Simulation summary

crystal	case	theory	minimum O-Ir distance [Å]	Bader-analysis charge state of the oxygen solute (negative = electrons gained) [e]	additional expansion perpendicular to the boundary plane vs. the clean boundary [Å]
oxygen at a Σ7 (321)[-111] symmetrical tilt grain boundary in face-centered cubic iridium	replacing Ir, 1.21 solute atoms per nm²	r²SCAN	1.98	-0.82	-0.02